orthorhombic SrMgZnAl2 (#44); r2SCAN; reflectance at 450 nm 55 %; reflectance at 550 nm 62 %; reflectance at 633 nm 60 %; reflectance at 650 nm 58 %
tetragonal BaMgIrIn2 (#123); r2SCAN; reflectance at 450 nm 50 %; reflectance at 550 nm 47 %; reflectance at 633 nm 45 %; reflectance at 650 nm 45 %
orthorhombic TaVW (#74); r2SCAN; reflectance at 450 nm 62 %; reflectance at 550 nm 62 %; reflectance at 633 nm 60 %; reflectance at 650 nm 59 %
RuCuZn2 (Fm-3m); r2SCAN; reflectance at 450 nm 48 %; reflectance at 550 nm 48 %; reflectance at 633 nm 53 %; reflectance at 650 nm 55 %
rhombohedral CaLa2Zn9 (#166); r2SCAN; reflectance at 450 nm 66 %; reflectance at 550 nm 65 %; reflectance at 633 nm 65 %; reflectance at 650 nm 65 %
trigonal LaMg2N2 (#164); r2SCAN; reflectance at 450 nm 23 %; reflectance at 550 nm 15 %; reflectance at 633 nm 24 %; reflectance at 650 nm 29 %
tetragonal Sr2CuIO6 (#87); r2SCAN; reflectance at 450 nm 5 %; reflectance at 550 nm 21 %; reflectance at 633 nm 25 %; reflectance at 650 nm 26 %
tetragonal Sc2NiIn (#123); r2SCAN; reflectance at 450 nm 45 %; reflectance at 550 nm 44 %; reflectance at 633 nm 41 %; reflectance at 650 nm 41 %
Ca2ScPt2 (C2/c); r2SCAN; reflectance at 450 nm 37 %; reflectance at 550 nm 52 %; reflectance at 633 nm 59 %; reflectance at 650 nm 59 %
LaNi4Zn (P-6m2); r2SCAN; reflectance at 450 nm 51 %; reflectance at 550 nm 60 %; reflectance at 633 nm 61 %; reflectance at 650 nm 62 %
La2MgAg4Zn3 (P-4m2); r2SCAN; reflectance at 450 nm 51 %; reflectance at 550 nm 65 %; reflectance at 633 nm 69 %; reflectance at 650 nm 67 %
orthorhombic BaRhAl4 (#51); r2SCAN; reflectance at 450 nm 51 %; reflectance at 550 nm 49 %; reflectance at 633 nm 47 %; reflectance at 650 nm 48 %
monoclinic HfSbSe4 (#12); r2SCAN+rVV10; reflectance at 450 nm 29 %; reflectance at 550 nm 34 %; reflectance at 633 nm 34 %; reflectance at 650 nm 33 %
MgPt15Zn4 (P4/mmm); r2SCAN; reflectance at 450 nm 63 %; reflectance at 550 nm 68 %; reflectance at 633 nm 62 %; reflectance at 650 nm 63 %
tetragonal Sr2Ag4GaSn3 (#115); r2SCAN; reflectance at 450 nm 36 %; reflectance at 550 nm 53 %; reflectance at 633 nm 67 %; reflectance at 650 nm 68 %
Ag2BiSbTe4 (I-4m2); r2SCAN+rVV10; reflectance at 450 nm 70 %; reflectance at 550 nm 65 %; reflectance at 633 nm 66 %; reflectance at 650 nm 67 %
tetragonal LaScRh (#129); r2SCAN; reflectance at 450 nm 47 %; reflectance at 550 nm 52 %; reflectance at 633 nm 45 %; reflectance at 650 nm 45 %
orthorhombic Pt2InGe (#59); r2SCAN; reflectance at 450 nm 53 %; reflectance at 550 nm 53 %; reflectance at 633 nm 56 %; reflectance at 650 nm 55 %
monoclinic CoRh2IrO8 (#10); r2SCAN+U; reflectance at 450 nm 31 %; reflectance at 550 nm 30 %; reflectance at 633 nm 23 %; reflectance at 650 nm 22 %
monoclinic Sc3PtGa3 (#12); r2SCAN; reflectance at 450 nm 43 %; reflectance at 550 nm 50 %; reflectance at 633 nm 52 %; reflectance at 650 nm 54 %
Ba2Pt6SiAs (R-3m); r2SCAN; reflectance at 450 nm 48 %; reflectance at 550 nm 47 %; reflectance at 633 nm 46 %; reflectance at 650 nm 47 %
tetragonal Sr2Rh3ZnSb4 (#115); r2SCAN; reflectance at 450 nm 28 %; reflectance at 550 nm 44 %; reflectance at 633 nm 49 %; reflectance at 650 nm 51 %
monoclinic LaNi2B2 (#15); r2SCAN; reflectance at 450 nm 48 %; reflectance at 550 nm 51 %; reflectance at 633 nm 49 %; reflectance at 650 nm 49 %
hexagonal Zr2WB6 (#191); r2SCAN; reflectance at 450 nm 41 %; reflectance at 550 nm 51 %; reflectance at 633 nm 56 %; reflectance at 650 nm 58 %
Ni6ZnB3 (Cmc21); r2SCAN; reflectance at 450 nm 42 %; reflectance at 550 nm 52 %; reflectance at 633 nm 57 %; reflectance at 650 nm 57 %
BaSrLa2Se4 (P2/m); r2SCAN+rVV10; reflectance at 450 nm 10 %; reflectance at 550 nm 9 %; reflectance at 633 nm 14 %; reflectance at 650 nm 15 %
orthorhombic Pd2TiSi (#63); r2SCAN; reflectance at 450 nm 53 %; reflectance at 550 nm 57 %; reflectance at 633 nm 58 %; reflectance at 650 nm 58 %
tetragonal Au6ZnBi (#123); r2SCAN; reflectance at 450 nm 64 %; reflectance at 550 nm 68 %; reflectance at 633 nm 74 %; reflectance at 650 nm 74 %
tetragonal Hf2TaAl (#123); r2SCAN; reflectance at 450 nm 55 %; reflectance at 550 nm 54 %; reflectance at 633 nm 55 %; reflectance at 650 nm 56 %
Y3AgN (Imma); r2SCAN; reflectance at 450 nm 39 %; reflectance at 550 nm 38 %; reflectance at 633 nm 39 %; reflectance at 650 nm 40 %
Zr3PtC (Cmcm); r2SCAN; reflectance at 450 nm 41 %; reflectance at 550 nm 53 %; reflectance at 633 nm 55 %; reflectance at 650 nm 56 %
orthorhombic Ca5LaGa6 (#65); r2SCAN; reflectance at 450 nm 60 %; reflectance at 550 nm 57 %; reflectance at 633 nm 63 %; reflectance at 650 nm 63 %